First-principles data

Calculations on Ir2MnGa (space group No. 123) with DFT-r2SCAN yield a net moment of 1.09 μB/atom. With r2SCAN+SOC, we obtain for Nb3Ge5As (space group No. 5) a volume of 16.2 Å³/atom. Calculations on CdZn4Se5 (space group R3m) (-0.75% biaxial strain in the (0001) plane) with Stillinger-Weber (force field) (remark: without LO-TO splitting) yield a top optical phonon of 334 cm-1. Calculations on CdHgZn2Te4 (space group P-42m) with DFT-HSE06 yield a calculated smallest direct gap of 1.266 eV and a hole mass (harmonic mean over directions) of 0.189 m_e. Calculations on Cs2Al2N2S (space group No. 12) with DFT-PBEsol yield a mean electron mass of 0.54 m_e. With SevenNet-l3i5 (machine-learned potential), we obtain for NbTiN (space group No. 129) a lowest optical phonon at the zone centre (negative if imaginary) of 112.7 cm⁻¹. Calculations on In2Al2AsSb3 (space group P3m1) with PET-MAD-S 1.6+D3(BJ) (machine-learned potential) yield a bulk modulus of 52 GPa. Calculations on Mg2Pb2SnS5 (space group No. 160) (external pressure of 1 GPa) with DFT-PBEsol yield a lowest optical phonon at the zone centre (negative if imaginary) of 39.19 cm⁻¹.